CrO₂F₄²⁻ (aq), octahedral, S = 0 | B3LYP-D4/C-PCM with no outer waters | ZPE correction: 36.6 kJ mol⁻¹ | chromium coordination number (CN): 6